formula & space group & functional & remark & result \\
\hline
tetragonal Al5Ni2RuTi2 & P4/mmm, tetragonal & PET-OMat-S (machine-learned potential) & without LO-TO splitting & top optical phonon 352 cm⁻¹ \\
Mg2LuWO6 & C2/m & GGA-PBEsol & - & density of states within about 0.2 eV of the Fermi level 0.500 states/eV per atom \\